Crystal, Symmetry, System, Functional, Remark, Theoretical E_g [eV], lab value
CdPd2Zn, Fm-3m, -, DFT-HSE06, -, 0.00, -
Nb6FeBi2, P-62m, -, r2SCAN-L, -, 0.00, -
SiSb2Te4, "R3m, rhombohedral", ordered R3m structure with 10% unlike-atom pairs, DFT-HSE06, -, 0.00, -
Hf3Pt5, Pbam, on the lattice of Hf3Rh5, vdW-DF-cx, -, 0.00, -
Sr2TiIrO6, "C2/m, monoclinic", in the Sr2HfIrO6 lattice, AM05, -, 0.00, -
MgBePbGeAs4, C2, -, mTASK, -, 0.63, -
Cu2Au3Ge, "Cmmm, orthorhombic", -, DFT-HSE06, doubtful: it relaxed to a cell whose proportions differ from the given one's by over 8%, 0.00, -
Mg3Nb6O11, "P-3m1, trigonal", -, MN12-SX, -, 1.31, -
Mg2Pd5Ag3Au2, "Cm, monoclinic", external pressure of 2.5 GPa, DFT-HSE06, -, 0.00, -
C4H4GaI3N2, "P-1, triclinic", under biaxial strain of -1.6% in the (001) plane, HSE12s+SOC, -, 3.16, -
B3AlN3Sb, "Pm, monoclinic", -, DFT-HSE06, -, 0.00, -
In2O3, C2/m, at 4 GPa, AM05, -, 0.66, "In2O3 (Ia-3) at ambient pressure: band gap = 2.6 eV (298 K, indirect)"
Mo2SSeTe2, P3m1, -, DFT (LDA), -, 0.00, -
LiCuSnTe3, "P21/m, monoclinic", -, vdW-DF2, -, 0.00, -
Mg4Pd3Cd, "R-3m, rhombohedral", -, DFT-HSE06, -, 0.00, -
hexagonal WC, P-6m2, +1.5% uniaxial strain along [11-20], HSE12s, -, 0.00, "unstrained WC (P-6m2): band gap = 0 eV (a metal, no gap)"